Within r2SCAN+U, Ba2YUO6 (I4/m) is found to have an average Ba Bader charge of 1.58 e, an average Y Bader charge of 2.22 e, an average U Bader charge of 2.77 e and an average O Bader charge of -1.36 e. Within DFT-r2SCAN, Cu₆YO₈Cl (Fm3̄m) is found to have an average Y Bader charge of 2.26 e, an average Cu Bader charge of 1.21 e, an average Cl Bader charge of -0.77 e and an average O Bader charge of -1.10 e.